{"formula": "Pa2RaN4", "sg": "Fd-3m", "xc": "r2SCAN", "electrons per atom (filled shells, Pa 6d)": 2.0, "band centre from the valence band top (filled shells, Pa 6d) [eV]": -2.22, "electrons per atom (filled shells, Pa 5f)": 1.6, "band centre from the valence band top (filled shells, Pa 5f) [eV]": -0.88, "electrons per atom (filled shells, N 2p)": 3.9, "band centre from the valence band top (filled shells, N 2p) [eV]": -1.35}
{"formula": "InBiSr2Se5", "sg": "Cmc21", "xc": "r2SCAN+rVV10", "electrons per atom (filled shells, Bi 6s)": 2.0, "band centre from the valence band top (filled shells, Bi 6s) [eV]": -10.02, "electrons per atom (filled shells, Bi 6p)": 2.3, "electrons per atom (filled shells, In 5s)": 1.0, "band centre from the valence band top (filled shells, In 5s) [eV]": -6.12, "electrons per atom (filled shells, In 5p)": 1.7}